Simulation summary

Formula; System; Functional; Remark; Result
amorphous In-Ga-O with In:Ga = 3:1; "O atom (bonded to 3 In; 1.50 Å from the defect) at an O vacancy holding two H (charge +2; as one H on metal and a hydroxyl; the missing O was bonded to 4 In; nearest metals In at 2.2 Å, In at 2.2 Å, In at 2.2 Å, In at 2.7 Å and In at 3.8 Å)"; DFT-r2SCAN; "such values missed their lab check; a learned potential made the glass"; "quadrupole coupling C_Q of ¹⁷O 4.34 MHz; field-gradient asymmetry η 0.38"
amorphous In-Ga-Zn oxide (In:Ga:Zn = 2:1:2); "O atom (bonded to 1 In, 1 Ga and 1 Zn; 2.80 Å from the defect) at an O vacancy (charge +2; the missing O was bonded to 1 In, 1 Ga and 1 Zn; nearest metals Zn at 2.7 Å, Zn at 2.7 Å, Ga at 2.8 Å, In at 3.1 Å and Ga at 3.6 Å)"; HSE06 on r2SCAN geometries; "such values missed their lab check; a learned potential made the glass; includes a lasting rearrangement of the glass"; quadrupole coupling C_Q of ¹⁷O 5.55 MHz
amorphous Ga-Zn-O with Ga:Zn = 5:1; "O atom (bonded to 3 Ga; 2.84 Å from the defect) at interstitial H (charge +1; as a hydroxyl; nearest metals Ga at 2.4 Å, Ga at 2.5 Å, Ga at 2.9 Å, Ga at 3.1 Å and Zn at 3.3 Å)"; LAK on r2SCAN geometries; "such values missed their lab check; a learned potential made the glass"; quadrupole coupling C_Q of ¹⁷O 5.20 MHz
amorphous phase of In-Ga-Zn-O with 10:1:1 cation stoichiometry; "O atom (bonded to 3 In and 1 Zn; 2.99 Å from the defect) at an O vacancy with one H 2.7 Å away (charge -1; as H on metal; the missing O was bonded to 3 In; the metals nearest to the vacant site are Ga at 1.6 Å, In at 2.1 Å, In at 2.1 Å, In at 2.2 Å and In at 3.9 Å)"; HSE06 on r2SCAN geometries; "such values missed their lab check; a learned potential made the glass; it may ionize in a larger cell; metals trap two of the electrons, and in HSE06 such forms are almost never as stable as charge +1"; quadrupole coupling C_Q of ¹⁷O -1.93 MHz
amorphous Ga-Zn oxide (Ga:Zn = 2:1); "O atom (bonded to 2 Ga and 1 Zn; 2.55 Å from the defect) at an O vacancy (charge +2; the missing O was bonded to 2 Ga and 1 Zn; nearest metals Ga at 2.1 Å, Zn at 2.1 Å, Ga at 2.5 Å, Zn at 2.8 Å and Ga at 3.1 Å)"; DFT-r2SCAN; "such values missed their lab check; a learned potential made the glass; includes a lasting rearrangement of the glass"; "quadrupole coupling C_Q of ¹⁷O 6.35 MHz; field-gradient asymmetry η 0.34"
amorphous Ga-Zn-O with Ga:Zn = 1:1; "O atom (bonded to 2 Ga and 1 Zn; 3.21 Å from the defect) at an O vacancy holding one H (charge -1; as H on metal; the missing O was bonded to 2 Ga and 1 Zn; nearest metals Ga at 1.8 Å, Ga at 1.8 Å, Zn at 2.4 Å, Zn at 3.0 Å and Zn at 3.3 Å)"; LAK on r2SCAN geometries; "such values missed their lab check; a learned potential made the glass; metals trap two of the electrons"; quadrupole coupling C_Q of ¹⁷O -2.95 MHz
amorphous In-Ga-O with In:Ga = 2:1; "O atom (bonded to 3 In; 2.76 Å from the defect) at interstitial H (charge -1; as a hydroxyl; nearest metals Ga at 2.5 Å, In at 2.7 Å, In at 2.8 Å, In at 3.0 Å and In at 3.1 Å)"; DFT-r2SCAN; "such values missed their lab check; a learned potential made the glass; it may ionize in a larger cell; metals trap two of the electrons, and in HSE06 such forms are almost never as stable as charge +1; includes a lasting rearrangement of the glass"; "quadrupole coupling C_Q of ¹⁷O 6.58 MHz; field-gradient asymmetry η 0.41"
amorphous In-Ga-O with In:Ga = 1:2; "O atom (bonded to 2 In and 2 Ga; 3.54 Å from the defect) at an O vacancy with one H 2.7 Å away (charge -1; as H on metal; the missing O was bonded to 1 In and 2 Ga; the metals nearest to the vacant site are Ga at 0.8 Å, In at 2.3 Å, Ga at 2.8 Å, Ga at 3.2 Å and Ga at 3.5 Å)"; LAK on r2SCAN geometries; "such values missed their lab check; a learned potential made the glass; metals trap two of the electrons, and in HSE06 such forms are almost never as stable as charge +1"; quadrupole coupling C_Q of ¹⁷O -2.13 MHz
amorphous In-Ga-O with In:Ga = 1:5; "O atom (bonded to 4 Ga; 3.93 Å from the defect) at interstitial H (charge -1; as a hydroxyl; nearest metals Ga at 2.2 Å, Ga at 2.4 Å, In at 2.7 Å, In at 3.0 Å and Ga at 3.2 Å)"; HSE06 on r2SCAN geometries; "such values missed their lab check; a learned potential made the glass; metals trap two of the electrons, and in HSE06 such forms are almost never as stable as charge +1; includes a lasting rearrangement of the glass"; quadrupole coupling C_Q of ¹⁷O 2.77 MHz
amorphous phase of In-Ga-Zn-O with 1:3:6 cation stoichiometry; "O atom (bonded to 1 In, 1 Ga and 1 Zn; 1.51 Å from the defect) at interstitial H (charge +1; as a hydroxyl; nearest metals Ga at 2.4 Å, Ga at 2.5 Å, Zn at 2.6 Å, Zn at 2.7 Å and Ga at 2.9 Å)"; DFT-r2SCAN; "such values missed their lab check; a learned potential made the glass"; "quadrupole coupling C_Q of ¹⁷O 3.88 MHz; field-gradient asymmetry η 0.17"
amorphous phase of In-Ga-Zn-O with 3:2:1 cation stoichiometry; "O atom (neighbours Ga at 1.95 Å (which has 4 O), Zn at 2.04 Å (4 O), In at 2.20 Å (5 O), In at 2.29 Å (7 O); 2.91 Å from the defect) at an O vacancy holding one H (charge -1; as H on metal; the missing O was bonded to 1 In, 1 Ga and 2 Zn; nearest metals Ga at 1.8 Å, Zn at 1.8 Å, In at 2.4 Å, Zn at 2.4 Å and Ga at 2.6 Å)"; LAK on r2SCAN geometries; "such values missed their lab check; a learned potential made the glass; it may ionize in a larger cell; metals trap two of the electrons, and in HSE06 such forms are almost never as stable as charge +1; the sign means little, as η is near 1"; "quadrupole coupling C_Q of ¹⁷O 2.90 MHz; field-gradient asymmetry η 0.92"
amorphous In-Zn-O with In:Zn = 2:1; O atom (bonded to 2 In and 2 Zn at 2.03 to 2.24 Å), defect-free, quenched sample 8; r2SCAN with semicore states; "such values missed their lab check; a learned potential made the glass; the sign means little, as η is near 1"; quadrupole coupling C_Q of ¹⁷O 4.20 MHz
amorphous phase of In-Ga-Zn-O with 5:1:6 cation stoichiometry; "O atom (neighbours In at 2.03 Å (which has 5 O), In at 2.06 Å (5 O), In at 2.10 Å (5 O); 2.82 Å from the defect) at an O vacancy holding one H (charge +1; as H on metal; the missing O was bonded to 3 In; nearest metals In at 2.1 Å, In at 2.3 Å, In at 2.5 Å, Zn at 3.4 Å and In at 3.5 Å)"; LAK on r2SCAN geometries; "such values missed their lab check; a learned potential made the glass"; "quadrupole coupling C_Q of ¹⁷O 5.53 MHz; field-gradient asymmetry η 0.32"
amorphous Ga-Zn oxide (Ga:Zn = 1:5); "O atom (bonded to 4 Zn; 3.13 Å from the defect) at an O vacancy holding one H (charge +1; as H on metal; the missing O was bonded to 1 Ga and 2 Zn; nearest metals Ga at 1.7 Å, Zn at 1.9 Å, Zn at 2.1 Å, Ga at 3.2 Å and Zn at 3.2 Å)"; LAK on r2SCAN geometries; "such values missed their lab check; a learned potential made the glass"; quadrupole coupling C_Q of ¹⁷O -1.26 MHz
amorphous phase of In-Ga-Zn-O with 2:3:1 cation stoichiometry; "O atom (bonded to 1 In and 2 Ga; 2.58 Å from the defect) at interstitial H (charge -1; as H on metal; nearest metals In at 1.8 Å, Zn at 1.9 Å, Ga at 2.3 Å, In at 2.6 Å and In at 3.5 Å)"; DFT-r2SCAN; "such values missed their lab check; a learned potential made the glass; usually not the lowest form at this charge; includes a lasting rearrangement of the glass"; "quadrupole coupling C_Q of ¹⁷O 5.46 MHz; field-gradient asymmetry η 0.22"
amorphous In-Zn oxide (In:Zn = 1:2); O atom (bonded to 1 In and 3 Zn at 1.94 to 2.16 Å), defect-free, quenched sample 3; LAK on r2SCAN geometries; "such values missed their lab check; a learned potential made the glass"; quadrupole coupling C_Q of ¹⁷O -1.08 MHz